Computed values

Ge–H bond oxidation in GeH(GeH3)(OH)-H (Ge cluster model) by aqueous HO2⁻, alternative to the lowest reaction path found, via single-step oxidation, 3 extra explicit waters, c(etchant) = 1 mol/L; LC-ωPBE-D3(BJ)/SMD//B3LYP-D4 (remark: this method missed its lab check; ωB97M-V's barriers for Ge and SiGe are far above those from measured etch rates); Gibbs energy barrier at 25 °C (largest rise from the reactants or any minimum reached first): 160.9 kJ/mol
aqueous oxidation of the Si-Ge bond of SiH2(GeH3)-GeH3 (a cluster model of SiGe) by peracetic acid with HF, microsolvated by 3 additional waters, 1 M etchant with its components preassociated, oxidation in a single step; r2SCAN-D4/SMD//B3LYP-D4 (remark: this method missed its lab check; ωB97M-V's barriers for Ge and SiGe are far above those from measured etch rates); Gibbs energy barrier at 25 °C (largest rise from the reactants or any minimum reached first): 81.5 kJ/mol; log10 of the Eyring rate per bond in s⁻¹ (25 °C, 1 mol/L of preassociated etchant): -1.5
reaction in which Cl2 oxidises the Ge–Ge bond of the germanium model fragment Ge(GeH3)(OH)2-GeH3 in an aqueous medium, +3 explicit H2O, 1 M etchant, 1-step oxidation; PBE0-D3(BJ)/SMD//B3LYP-D4 (remark: this method missed its lab check; ωB97M-V's barriers for Ge and SiGe are far above those from measured etch rates); Gibbs energy barrier at 25 °C (largest rise from the reactants or any minimum reached first): 59.2 kJ/mol; log10 of the Eyring rate per bond in s⁻¹ (25 °C, 1 mol/L of etchant): 2.4
Ge–H bond scission by HF(aq) in the Ge(GeH3)2(SiH3)–H cluster model of SiGe, with 3 extra water molecules treated explicitly, 1 mol L⁻¹ etchant, direct pathway involving no adduct; r2SCAN-D4/SMD//B3LYP-D4 (remark: this method missed its lab check; ωB97M-V's barriers for Ge and SiGe are far above those from measured etch rates); Gibbs energy barrier at 25 °C (largest rise from the reactants or any minimum reached first): 133.2 kJ/mol; log10 of the Eyring rate per bond in s⁻¹ (25 °C, 1 mol/L of etchant): -10.5